Calculated properties

With r2SCAN+rVV10//rev-vdW-DF2, we obtain for Rh(c-CCH$_{2}$CH$_{2}$CHCHCH$_{2}$CH$_{2}$CH)* → Rh* + c-CCH$_{2}$CH$_{2}$CHCHCH$_{2}$CH$_{2}$CH* on Rh(211) (remark: the same calculation in rev-vdW-DF2 missed its lab check; DFT didn't follow the whole path; the saddle is mainly another motion than the bond's breaking; the slab's lower magnetic state isn't used) an activation barrier from the adsorbed reactant of 1.50 eV.